Simulation summary

Compound & Symmetry & System & Theory & Result & observed \\
\hline
tetragonal Pt$_{10}$RhIr & I4/mmm & +1.5% biaxial strain parallel to (001) & DFT (r2SCAN) & a 3.975 Å; unit-cell edge length c 23.11 Å; density 20.42 g cm⁻³; avg. NN distance r$_{NN}$ 2.755 Å; minimum first-shell distance around Rh 2.718 Å; maximum distance from Rh to its first-shell neighbors 2.811 Å & - \\
Ge2SiN4 & Fd-3m & +2% biaxial strain in the (111) plane & DFT (r2SCAN) & a 8.149 Å; density 5.632 g cm⁻³; avg. NN distance r$_{NN}$ 1.869 Å; minimum first-shell distance around Ge 2.005 Å; maximum distance from Ge to its first-shell neighbors 2.008 Å; relative change in the (111) interplanar spacing -0.552 % & - \\
monoclinic Hg$_4$S$_2$SeTe & Cm & - & DFT (r2SCAN) & a 16.07 Å; b 4.355 Å; unit-cell edge length c 7.471 Å; density 7.663 g cm⁻³; avg. NN distance r$_{NN}$ 2.606 Å; angle between the a and c axes of the conventional cell 117.2 deg & - \\
cubic Co$_2$Si & Fm$\bar{3}$m & - & DFT-PBEsol & a 5.209 Å; density 6.857 g cm⁻³; avg. NN distance r$_{NN}$ 2.256 Å; mean nearest-neighbour (NN) distance of silicon for a coordination number of 8 2.256 Å & Co2Si (C37, Pnma): density 7.28 g/cm³ \\